DFT results

crystal & symmetry & method & remark & electron effective mass [m_e] \\
\hline
monoclinic H$_{2}$Ba$_{2}$SOI$_{2}$ & Cm & rVV10 & - & 0.80 \\
KVBr6 & F-43m & r²SCAN & doubtful & 1.34 \\
monoclinic MoRe$_{2}$S$_{3}$Se$_{2}$Te & Cm & r2SCAN+rVV10 & doubtful: the gap is so narrow that the bands may be inverted & 0.74 \\
monoclinic H$_{4}$CrO$_{2}$Br$_{2}$ & C2/m & PBEsol+U & - & 1.22 \\